1. β-Si$_{3}$N$_{4}$, Rh$_\text{i}$, charge 0, spin 1/2, about C1 symmetry, nucleus: Si with 4 N at 1.73 to 1.75 Å, 3.18 Å from the atom with the most spin: PBEsol on HSE06 geometries (remark: the isotropic part lacks core polarization) isotropic ²⁹Si hyperfine coupling a 1.94 MHz, axial ²⁹Si hyperfine coupling b (A∥ = a + 2b) -0.39 MHz